r2SCAN meta-GGA predicts that RuCoIrNiSi8 (Pmm2, No. 25) (remark: doubtful: it includes the strain energy of another functional's geometry) has an E_f of -0.41 eV atom⁻¹.